Within HSE06 with spin–orbit coupling, the In0.875Al0.125P0.25Sb0.75/MgTe0.75Se0.25 heterojunction, strained to CdSe0.5625Te0.4375 (110) (remark: this method failed a lab check: barrier for electrons) is found to have a conduction-band offset (MgTe0.75Se0.25 minus In0.875Al0.125P0.25Sb0.75) of 0.992 eV.